band alignment in G0W0 (on r2SCAN's bands) gives the (111) surface of spinel zinc aluminum selenide an ionisation energy by G0W0 at the most stable face of 7.80 eV and an electron affinity by G0W0 of 4.76 eV. band alignment in G0W0 (on r2SCAN's bands) predicts that the (100) surface of PdS6Cl2 [No. 14] has an ionisation energy by G0W0 at the most stable face of 7.69 eV and an electron affinity by G0W0 of 4.44 eV.